DFT results

Compound, Symmetry, Case, Method, Remark, E_form [eV]
Ga₂Al₂SbAs₃, "Amm2, No. 38", "neutral As vacancy (site 2 of 2), 48-atom supercell, referenced to the pure elements", GGA-PBEsol, -, 3.48
PtCuAl₄, "R3̄m, No. 166", "neutral Cu interstitial, 24-atom supercell, referenced to the pure elements", r2SCAN meta-GGA, -, -0.20
C15 yttrium dialuminide, -, "neutral Al vacancy, 24-atom supercell, Al-rich conditions", r2SCAN meta-GGA, -, 2.32
delta3-molybdenum mononitride, -, "neutral N vacancy (site 2 of 2), 32-atom supercell, Mo-rich conditions", GGA-PBEsol, -, 0.79
TaWS₂Se₂, "P3m1, No. 156", "neutral S vacancy (next to 3 W), 24-atom supercell, referenced to the pure elements", PBE+D3(BJ), -, 3.93
NbWO₄, "P6̄m2, No. 187", "neutral Nb vacancy, 24-atom supercell, referenced to the pure elements", DFT-LDA, doubtful: it includes the strain energy of another functional's geometry, 3.82
BiSbTe₃, "P1̄, No. 2", "neutral Te vacancy (next to 3 Bi and 3 Sb), 30-atom supercell, referenced to the pure elements", r2SCAN+D4, doubtful: it includes the strain energy of another functional's geometry, 1.81
ordered Ge₀.₅Si₂.₅N₄, "I4̄, No. 82", "neutral Ge-on-Si antisite (site 2 of 2), 28-atom supercell, referenced to the pure elements", GGA-PBE, doubtful: it includes the strain energy of another functional's geometry, 2.32
TiSnS3Se, P3m1, "neutral Sn-on-Ti antisite, 24-atom cell, from the pure elements", PBE+D3(BJ), -, 2.87
In2GaAlAs4, R3m, "neutral Al-on-As antisite (next to 1 Ga and 3 In), 32-atom cell, from the pure elements", PET-OMat-S (machine-learned potential), -, 2.02
ZrTi₃Si₃Ge, "Pm, No. 6", "neutral Ti-on-Zr antisite, 32-atom supercell, referenced to the pure elements", PET-MAD-S 1.6 (machine-learned potential), -, 0.34
LaYO3, P3m1, "neutral Y-on-La antisite, under +2% of biaxial strain in the (0001) plane, 30-atom cell, from the pure elements", PET-OMat-S+D3(BJ) (machine-learned potential), -, -0.24